Na4BrCl3 [Pm-3m, #221] was studied in PBEsol, where its bulk modulus B0 equals 25 GPa.